Within DFT (PBEsol), CsKAgF5 [Pmmm] (remark: doubtful: the cell and its end members may not have kept one structure) is found to have a mixing enthalpy with respect to P4/mmm Cs2AgF5 and P4/mmm K2AgF5 of -0.806 meV atom⁻¹.